Simulation summary

According to HSE06, monoclinic MnV2S4 in C2/m has a calculated band gap of 1.1 eV.

According to HSE06, cubic Fr2AgAsI6 in Fm-3m has a calculated band gap of 0.8 eV.

According to HSE06, monoclinic LiCo2O4 in C2/c has a calculated band gap of 2.6 eV.

According to GW (G0W0@r²SCAN), triclinic Co(SO4)F in P-1 has a calculated band gap of 1.9 eV.